CH3CH(CH3)NC(CH3)NC(CH2)CH3* fragmentation step giving CH3CH(CH3)NC(CH3)N* + CH3CCH2* on a θ-CuAl2(001) slab terminated by Al by RPBE//rev-vdW-DF2 => activation barrier from the adsorbed reactant 0.75 eV